Simulation summary

| crystal | symmetry | system | method | remark | ¹⁷O A_iso [MHz] | uniaxial hyperfine constant b of the oxygen-17 nucleus (A∥ = a + 2b) [MHz] | ¹⁷O quadrupole coupling constant [MHz] | quadrupole asymmetry parameter | atomic spin population (Voronoi partitioning) [electrons] | s-orbital spin population in the atom's PAW sphere [electrons] |
|---|---|---|---|---|---|---|---|---|---|---|
| monoclinic HfO2 | P21/c | Ba on Hf's site next to a vacancy of O, charge +1, spin 1/2, on the O site with 3 Hf at a mean 2.08 Å, about C1 symmetry, nucleus: O with 3 Hf at 2.05 to 2.18 Å and 1 O at 2.31 Å, 2.31 Å from the atom with the most spin | HSE06 hybrid DFT | this charge is never the stable one | -40.3 | -38.4 | -3.25 | 0.39 | 0.231 | 0.007 |